Simulation summary

With HSE06, we obtain for 6H-zinc sulphide (space group P6₃mc, #186) a theoretical largest E_g near the Fermi energy of 3.313 eV and a theoretical highest occupied to lowest unoccupied eigenvalue gap of 3.313 eV. As measured, it has a band gap of 3.84 eV (6H).
Calculations on the neutral iridium vacancy (site 2 of 3) in Sc₂Ir₅B₄ (space group Fmmm, #69) (33-atom cell, from the pure elements) with PBEsol yield a formation enthalpy of 2.7 eV.
With HSE06, we obtain for the (010) facet of cesium bromodiiodide (CsI₂Br) (space group Pnma, #62) (13.1 Å film) a γ_surf of 0.0 J m-2.
With r²SCAN, we obtain for germanium replacing phosphorus (site 4 of 4) in In₂GaBP₄ (space group Pm, #6) (1 in 16) a lattice constant a of 6.710 Å, a unit cell dimension b of 3.847 Å, a c of 6.833 Å, a mean distance between the dopant and its 4 nearest neighbours of 2.469 Å and a lattice volume change on a per-atom basis of 0.285 %.